[rev-vdW-DF2] the reaction HCOOH* → HCOO* + H* on Ru(10-15) precovered with 1.2 dmbd per nm², 1.69 nm² cell, dmbd: 2,3-dimethylbutadiene (remark: this method missed its lab check on clean surfaces' barriers): reverse activation energy relative to the separately adsorbed products = 1.75 eV
[r²SCAN+rVV10//rev-vdW-DF2] MoOCl4* → MoCl4* + O* on Mo(321) already carrying 7.2 × 10¹⁴ Cl adatoms/cm², surface cell area 1.11 nm² (remark: the same calculation in rev-vdW-DF2 missed its lab check on clean surfaces' barriers; the layer rearranges into a higher form than its reference, and a lower one may exist; an adsorbed state may be short-lived; it may split as it lands; further bonds break past the saddle): reverse activation energy relative to the separately adsorbed products = 1.62 eV
[rev-vdW-DF2] cleavage of Si2H6* into SiH3SiH2* + H* on a NbSi2(10-12) slab terminated by Si and pre-covered by 7.8 CH3 per nm², surface cell area 1.53 nm² (remark: this method missed its lab check on clean surfaces' barriers; the surface itself rearranges; the layer rearranges into a higher form than its reference, and a lower one may exist; may include a further rebuilding of the surface; only an estimate, as no saddle converged): reverse activation energy relative to the separately adsorbed products = 0.95 eV